Computed values

Formula	Space group	System	Theory	Remark	Result
monoclinic Re3P4	C2/m, no. 12	r2SCAN structure, axes b < c < a	HSE06 + Boltzmann transport with a constant mean free path	the same calculation in r2SCAN missed its lab check; the mean Hall coefficient's sign depends on the scattering that is assumed; so anisotropic that a polycrystal's value can lie far from the mean	ordinary Hall effect (OHE) coefficient averaged over orientations at 295 K (weak field, negative for electrons) 0.840 ×10⁻¹⁰ m³/C
gaseous BBr⁻	-	doublet, anion of: boron monobromide	ωB97X-D3(BJ)	-	B–Br distance 2.111 angstrom